Computed values

RPBE//rev-vdW-DF2 gives adsorbed Ru(CO) on Ru(0001) (remark: the same calculation in rev-vdW-DF2 missed its lab check) an E$_{f}$ (vs. Ru(s), CH$_{4}$(g), H$_{2}$O(g), H$_{2}$(g)) of 2.52 eV.

optB88-vdW on rev-vdW-DF2 geometries predicts that an ordered monolayer of the thiol C11H22S (R-SH → RS* + H*, R = undec-10-enyl, H* on a surface anion) on bare (0001)-oriented α-Al$_{2}$O$_{3}$ substrate (remark: this kind of calculation missed its lab check) has a grafting density σ with minimum energy per molecule (σ = 2.56, 3.41 or 5.11) of 2.56 molecules/nm².

r²SCAN+rVV10//rev-vdW-DF2 predicts that MoF* + H* → Mo* + HF* on Mo$_{3}$Si (110), Si-terminated surface (remark: the same calculation in rev-vdW-DF2 missed its lab check; the saddle is only one stage's, and another may be higher; DFT didn't follow the whole path; the top lies below the separated reactants or products) has an activation energy relative to the separately adsorbed reactants of 1.57 eV.

HSE06 on r²SCAN geometries gives an O atom (bonded to 3 In and 1 Zn; 3.77 Å from the defect) at an O vacancy (charge +2; the missing O was bonded to 1 In and 3 Zn; nearest metals Zn at 1.9 Å, Zn at 2.1 Å, In at 2.6 Å, Zn at 2.9 Å and Ga at 3.3 Å) in a-InGaZnO$_{4}$ obtained at a quenching rate of 270 K ps⁻¹ (remark: such values missed their lab check; a learned potential made the glass; includes a lasting rearrangement of the glass) a C_Q(¹⁷O) of 1.94 MHz.

transition-state theory on r²SCAN+rVV10 gives the reaction [C2H3O2]* + Ru(tmm)(CO)3 → [C2H3O2]Ru(tmm)(CO)2* + CO (Ru(tmm)(CO)3 = tricarbonyl(trimethylenemethane)ruthenium) at a full inhibitor layer of acetic acid (bound by AcOH + OH* → C2H3O2* + H2O; 3.4 per nm²) on model native oxide of W: a-WO$_{3}$, 4.1 OH nm⁻² (at a gas pressure of 10 Pa, in a 1.46 nm² simulation cell) (remark: not checked against measurements; an unconfirmed saddle; one patch of a glass that a learned potential made; with estimated vibrations) a log10(ν / s⁻¹) of the reaction out of the adsorbed state at 250 °C of 13.0 and a lg(k/s⁻¹) for the reaction starting from the adsorbed state, 250 °C of -5.3.

r²SCAN+rVV10 gives Ir/W(100) (single adatom) (remark: the slab's magnetism may be an artefact) a nearest W neighbor distance in the transition-state geometry of the most favorable hop of 2.38 angstrom, an adatom height at the transition state of the easiest hop, relative to the clean surface's outermost atom of 1.94 angstrom, a net atomic charge from Bader analysis at the saddle of the easiest hop of -0.85 e and an adatom spin moment magnitude (Hirshfeld) at the lowest-barrier hopping saddle point of 0.01 Bohr magnetons.

LAK on r²SCAN geometries gives an O atom (neighbours Ga at 1.82 Å (which has 4 O), Ga at 2.02 Å (4 O), In at 2.12 Å (5 O); 2.57 Å from the defect) at interstitial H (charge -1; as H on metal; nearest metals Ga at 1.6 Å, Ga at 2.4 Å, Ga at 2.7 Å, Ga at 2.8 Å and Zn at 3.4 Å) in amorphous In-Ga-Zn oxide (In:Ga:Zn = 1:2:1) (remark: such values missed their lab check; a learned potential made the glass; usually not the lowest form at this charge) a C_Q(¹⁷O) of 3.92 MHz and a quadrupolar asymmetry parameter η$_{Q}$ of 0.34.

PBEsol on HSE06 geometries predicts that Ge on Si's site next to interstitial Cr in diamond cubic Si [Fd-3m] (charge +1, spin 5/2, about C2v symmetry, nucleus: Si with 4 Si at 2.33 to 2.35 Å, 4.8 Å from the atom with the most spin, mean of 2 alike) has a N↑ − N↓ in the atom's Voronoi cell of 0.022 electrons.

r²SCAN+rVV10 predicts that the reaction Ru(chd)(CO)2* + H2 → Ru(chd)(CO)2(H2) (which leaves the surface) on methylated amorphous SiO2 (a model of SiOCH), with 2.8 Si-CH3 and 1.4 OH per nm², carrying the product of Ru(chd)(CO)3 → Ru(chd)(CO)2* + CO (supercell area of 1.45 nm²) (remark: one patch of a glass that a learned potential made; the slab may have a lower form) has a Ru–H separation at the saddle point for the bond that forms of 2.75 angstrom, a d$_{TS}$(Ru–O) of the bond cleaved in the reaction of 3.09 angstrom, a lower bound on the saddle-point imaginary frequency of 70 cm-1 and a ΔE$_{ZPE}$ of the transition state with respect to the isolated reactants of 0.04 eV.

PBEsol ΔSCF on r²SCAN+rVV10 geometries gives a C atom (bonded to H and 2 C, and to Ti of the surface) of intact adsorbed CoCp(CO)2 on clean TiN(100) slab (adsorption density 0.86 nm⁻²) (remark: not checked against measurements; partly dissociated, with a bond stretched by over 18%) a core-level C 1s binding-energy shift (relative to C bonded to H, 2 C and Co in gaseous CoCp(CO)2, after adding the adsorbate-free surface's work function) of -4.06 eV.

PBEsol on HSE06 geometries predicts that a phosphorus–gallium divacancy (VP–VGa) in 3C-GaP (charge +1, spin 1/2, about Cs symmetry, nucleus: P with 3 Ga at 2.31 to 2.34 Å, 3.6 Å from the atom with the most spin, mean of 2 alike) (remark: the isotropic part lacks core polarization; in a test radical the isotropic part was over 25% off the all-electron value) has a ³¹P Fermi contact hyperfine constant of 115 MHz and a b(³¹P) (A∥ = a + 2b) of 21.1 MHz.

HISS gives interstitial Si in β-Si3N4 [P63/m] (net spin 1 μB at charge -3 and 0 μB at charge -4, in a metastable form at charge -4) (remark: an unsure charge correction; such values missed their lab check) a PL FWHM (0 K, hole capture, initial charge -4) of 0.57 eV.

r²SCAN+rVV10//rev-vdW-DF2 predicts that the reaction cyclo[CH(SiCl)CHCHCHCH]* → cyclo[CH(Si)CHCHCHCH]* + Cl* on Si/Ti-terminated C54-TiSi2(131) (axes a < b < c) (remark: the same calculation in rev-vdW-DF2 missed its lab check; the barrier may be too low, as DFT didn't follow the whole path) has an E$_{a}$ from the adsorbed reactant of 0.44 eV.

r2SCAN meta-GGA gives Sn on Al's site in CuAl2 [I4/mcm] (remark: not checked against measurements) a defect formation energy of dissolved Sn, chemical potentials fixed by bulk Sn and bulk Al of 0.70 eV.

PBE0-D3(BJ)//ωB97X-D3(BJ) gives gaseous LaCl2(SMe) (name: dichloro(methanethiolato)lanthanum) (remark: not checked against measurements) a vertical IP of 9.11 eV, an adiabatic ionization energy (rearranged cation) of 8.22 eV, an E(neutral) − E(anion) with both at the neutral equilibrium geometry of 1.21 eV, an adiabatic electron affinity (EA_a) of 1.29 eV and an anion VDE of 1.40 eV.

DD-PBE0 on r²SCAN geometries predicts that Zn interstitial in hydrogenated amorphous silicon nitride (a-SiN:H, 20 at.% H) (charge state 0, averaged over cells) (remark: not checked against measurements; the glass is a bond-switching model; a lower path may be missing; the guest binds to a flaw of the glass in some cells) has a migration energy barrier to a distance of 10 Å, referenced to the lowest site of 2.44 eV.

RPBE//rev-vdW-DF2 predicts that adsorbed HCl on Rh(111) with preadsorbed N at 6.0 atoms/nm² (A = 1.01 nm²) (remark: the same calculation in rev-vdW-DF2 missed its lab check on clean surfaces; the layer has a lower arrangement that the search missed) has an adsorption energy, with more negative values meaning stronger binding of 0.03 eV and an adsorption energy relative to that on the clean surface (positive = destabilized) of -0.13 eV.

r²SCAN with semicore states predicts that an O atom (bonded to 4 Zn at 1.93 to 1.98 Å) in amorphous mixed oxide of indium, gallium and zinc in the atomic proportions 1:1:4 (non-defective cell, melt-quench realization 2) (remark: such values missed their lab check; a learned potential made the glass) has a C_Q(¹⁷O) of -2.28 MHz.

HSE06 hybrid DFT gives tetragonal Lu$_{2}$Ni$_{2}$In [P4/mbm] (at the r2SCAN equilibrium geometry) a specific Sharvin conductance, (001) plane of 0.437 ×10¹⁵ S/m², a specific Sharvin conductance, (100) plane of 0.304 ×10¹⁵ S/m², a specific Sharvin conductance, (110) plane of 0.304 ×10¹⁵ S/m², a specific Sharvin conductance, (101) plane of 0.440 ×10¹⁵ S/m² and a specific Sharvin conductance, (111) plane of 0.435 ×10¹⁵ S/m².

PBEsol + transition-state theory with r²SCAN vibrations predicts that Ta_ad on Si/Ta-terminated Ta$_{2}$Si(101) (CuAl$_{2}$ prototype) (unreconstructed, termination with the lowest surface energy) (remark: the same calculation in r2SCAN missed its lab check on pure metals' adatoms; its lowest form is Ta on Si's site plus Si adatom; a lower path may exist; this ideal face wouldn't be stable in equilibrium) has a log10 of the defect diffusion coefficient in cm²/s at 300 °C perpendicular to [$\bar{1}$$\bar{1}$1] of -24.7, a log10 of the surface mass-transport diffusivity δD (cm³/s) at 100 °C across [$\bar{1}$$\bar{1}$1], stoichiometric crystal of -50.4, a log10 of the surface mass-transport diffusivity δD (cm³/s) at 300 °C across [$\bar{1}$$\bar{1}$1], stoichiometric crystal of -36.6 and a log10 of the surface mass-transport diffusivity δD (cm³/s) at 400 °C across [$\bar{1}$$\bar{1}$1], stoichiometric crystal of -32.7.

r²SCAN+rVV10 predicts that a wurtzite-phase Al$_{0.67}$Sc$_{0.33}$N (0001) layer between two grounded Co-terminated CoAl (001) contacts (8 cation layers thick, ordered alloy with zigzag minority-cation chains, CsCl-type CoAl strained to match the film, abrupt interfaces, single domain) (remark: the same calculation in HSE06 missed its lab check; sensitive to spin) has an electron injection barrier at the electrode from which the polarization points away of 1.64 eV, an electron injection barrier at the electrode to which the polarization points of 0.40 eV, a Schottky barrier for holes Φ$_{Bp}$ (P away from the contact) of 1.35 eV and a hole barrier Φ$_{h}$ at the interface with positive bound polarization charge of 2.59 eV.

r²SCAN-D4/SMD//B3LYP-D4 with no outer waters and a literature proton hydration energy predicts that the deprotonation of aqueous [Ga(NH$_{3}$)$_{2}$(H$_{2}$O)$_{4}$]³⁺ to give [Ga(NH$_{3}$)$_{2}$(OH)(H$_{2}$O)$_{3}$]²⁺ and H⁺ (remark: the same calculation in ωB97M-V/SMD missed its lab check; the method's mean absolute error on like measurements is 4.0 log units) has an ionisation constant pKa at 25 °C of -1.5.

HSE06 on r²SCAN geometries gives an O atom (bonded to 1 Ga and 2 Zn; 2.93 Å from the defect) at an O vacancy (charge 0; the missing O was bonded to 2 Ga and 1 Zn; nearest metals Ga at 1.6 Å, Ga at 1.7 Å, Zn at 1.8 Å, Ga at 3.7 Å and Zn at 3.9 Å) in amorphous mixed oxide of indium, gallium and zinc in the atomic proportions 1:3:2 (remark: such values missed their lab check; a learned potential made the glass; the sign means little, as η is near 1) a C_Q(¹⁷O) of 4.27 MHz.

B3LYP-D4/C-PCM with 12 explicit outer waters gives aqueous [Sb(SO4)(OH)(H2O)3] (square pyramidal, singlet, ligand bound by 1 sulfuryl O; ligand, in any protonation state: sulfate) a mean bond length from Sb to the ligand's sulfuryl O of 2.199 Å, a ⟨r(Sb–O$_{OH}$)⟩ of 2.008 angstrom, an average antimony–water bond length of 2.388 angstrom, a number of hydrogen bonds donated to outer-sphere water molecules of 4 and a hydrogen-bond number N$_{HB}$ (donor: outer waters, acceptor: solute) of 6.